1. Au2Ag3 in R-3m: DFT-PBEsol ΔE_f -0.04 eV per atom
2. carbon disulfide in Pbcn, No. 60: rMS-RPBEl directional harmonic mean hole mass ⟨1/m_h*⟩⁻¹ 1.574 m0
3. scandium indium telluride ScIn2Te4 in R-3m, No. 166: r2SCAN+D3(BJ) volumetric mass density 5.475 g/cm³, average nearest-neighbour interatomic distance 2.856 angstrom, length of lattice vector a 4.327 angstrom, c 44.06 angstrom, avg. 1NN shell distance (Te site) 2.886 angstrom
4. As4CdGe2Sr in P1, No. 1: DFT (r2SCAN) volumetric mass density 5.207 g/cm³, average nearest-neighbour interatomic distance 2.546 angstrom, length of lattice vector a 6.726 angstrom, b lattice parameter 6.841 angstrom, c 14.12 angstrom, mean Sr-site bond distance (CN = 4) 3.171 angstrom